First-principles data

Task: estimate the HSE result for a Mg_C-As_C pair in diamond (carbon) (charge 0, spin 1/2, about C3v symmetry, nucleus: C with 4 C at 1.54 to 1.57 Å, 3.4 Å from the atom with the most spin, mean of 3 alike).
Answer: principal ¹³C hyperfine coupling constant of smallest magnitude 9.54 MHz, A(¹³C) principal value (second largest in magnitude) 9.55 MHz, largest-magnitude principal value of the ¹³C hyperfine tensor 11.5 MHz and core-polarization contribution to the ¹³C isotropic hyperfine coupling constant -0.28 MHz